Within rev-vdW-DF2, In2Al2STe3 (P3m1, trigonal) (+2% biaxial strain in (0001), no Poisson relaxation) is found to have a computed band gap of 0.28 eV. Within hybrid DFT (HSE06), Hf5Mn4Cu (P4/mmm, tetragonal) (+2.4% [110] uniaxial strain) is found to have a computed band gap of 0.00 eV. Within GW (G0W0 from PBE), AsCl3 (R-3, rhombohedral) (under 6 GPa pressure) is found to have a computed band gap of 4.80 eV. Sc2GeO4 (Fd-3m) (at 12 GPa) was studied in hybrid DFT (HSE06), where its computed band gap equals 2.84 eV. Within hybrid DFT (HSE06), ordered FeS0.25Te0.75 (P4mm, tetragonal) is found to have a computed band gap of 0.00 eV. Within hybrid DFT (HSE06), MnNiS2 (P-4m2) is found to have a computed band gap of 0.00 eV. Within r2SCAN+D4, C14H8S6 (P21/c, monoclinic) (under 3 GPa pressure) is found to have a computed band gap of 0.88 eV. Within DFT-PBEsol, LaLuP2 (R-3m, rhombohedral) is found to have a computed band gap of 0.00 eV. HfZrPdS6 (P1, triclinic) (ε_biax = +1% in the (010) plane) was studied in HLE16, where its computed band gap equals 1.16 eV. BiN2F5 (Immm) (+3% biaxial strain in the (100) plane) was studied in r2SCAN+D3(BJ), where its computed band gap equals 2.93 eV. Mg2CdZnTe4 (I-42m, tetragonal) was studied in M08-SO, where its computed band gap equals 3.61 eV. Mg2Pt9Ni (P4/mmm, tetragonal) was studied in DFT (r2SCAN), where its computed band gap equals 0.00 eV. Within hybrid DFT (HSE06), ordered CdS0.4Se0.6 (I4/mmm, tetragonal) is found to have a computed band gap of 0.52 eV. Cu3VSe4 (Imm2, orthorhombic) was studied in BEEF-vdW, where its computed band gap equals 0.00 eV. LuF3 (P63/mmc, hexagonal) (using the NpF3 cell parameters) was studied in hybrid DFT (HSE06), where its computed band gap equals 8.36 eV. CaLaRu4Ge4 (P4/mmm, tetragonal) was studied in DFT-PBEsol, where its computed band gap equals 0.00 eV.